First-principles data

3C-silicon carbide, Vac_C–N_C pair, 3C polytype, charge 0, spin 1/2, about Cs symmetry, nucleus: Si with 3 C at 1.87 to 1.92 Å and 1 Si at 2.64 Å, with the most spin, mean of 2 alike by DD-PBE0 on HSE06 geometries (remark: the isotropic part lacks core polarization) -> isotropic ²⁹Si hyperfine coupling a -211 MHz, axial ²⁹Si hyperfine coupling b (A∥ = a + 2b) -28.2 MHz
β-silicon nitride [P6_3/m, no. 176], H_i–Vac_N pair, charge -1, spin 1/2, on the N site with 3 Si at a mean 1.74 Å, about C1 symmetry, nucleus: Si with 1 H at 1.58 Å and 3 N at 1.74 to 1.77 Å, with the most spin by DD-PBE0 on HSE06 geometries (remark: this charge is never the stable one; the isotropic part lacks core polarization) -> isotropic ²⁹Si hyperfine coupling a -525 MHz, axial ²⁹Si hyperfine coupling b (A∥ = a + 2b) -32.1 MHz
diamond cubic silicon [Fd-3m, no. 227], C_i–Au_Si pair, charge 0, spin 3/2, about Cs symmetry, nucleus: Si with 4 Si at 2.34 to 2.36 Å, 3.2 Å from the atom with the most spin, mean of 2 alike by DD-PBE0 on HSE06 geometries (remark: a state with opposed spins is lower; the ground state is unsure; the isotropic part lacks core polarization) -> isotropic ²⁹Si hyperfine coupling a -11.1 MHz, axial ²⁹Si hyperfine coupling b (A∥ = a + 2b) -1.45 MHz
α-quartz silica [P3_221, no. 154], F_i–Sn_Si pair, charge 0, spin 1/2, about C1 symmetry, nucleus: Si with 4 O at 1.59 to 1.68 Å, 1.68 Å from the atom with the most spin by PBEsol on HSE06 geometries (remark: HSE06, which gave the structure, may spread the hole too far; the isotropic part lacks core polarization) -> isotropic ²⁹Si hyperfine coupling a 21.1 MHz, axial ²⁹Si hyperfine coupling b (A∥ = a + 2b) -0.64 MHz